Within LDA, an atomically thin sheet of monoclinic Br6 Ca2 Hg1 [C2/m, monoclinic] (1 layer thick) is found to have an ionization potential (IP) of 7.51 eV.
A (10-10) slab of trigonal Pb2 S2 Se1 Sn1 [P-3m1, trigonal] (10.9 Å thin film) was studied in HISS, where its ionization potential (IP) equals 5.17 eV.
Within r2SCAN, a (001) slab of monoclinic Ir1 K2 O4 [C2/m, monoclinic] (5.8 Å thin film) is found to have an ionization potential (IP) of 3.08 eV.
Within r2SCAN+D3(BJ), a sheet of ZrSn3S7Se [Pm] (2 layers) is found to have an ionization potential (IP) of 6.48 eV.
A (11-20) slab of trigonal ordered Mg0.5Cd0.25Zn0.25O [P3m1, trigonal] (8.3 Å thin film) was studied in PBEsol, where its ionization potential (IP) equals 5.62 eV.
Within vdW-DF2, a (100) slab of tetragonal Cl5 Ni1 Rb2 [I4mm, tetragonal] (10.5 Å thin film) is found to have an ionization potential (IP) of 6.71 eV.
The (100) surface of Mg2Cd2ZnS5 [Imm2] (8.0 Å film) was studied in r2SCAN, where its ionization potential (IP) equals 6.36 eV.
A (100) slab of tetragonal Cs2 Sn1 Te4 Zn1 [I-42m, tetragonal] (18.0 Å thin film) was studied in LDA, where its ionization potential (IP) equals 5.33 eV.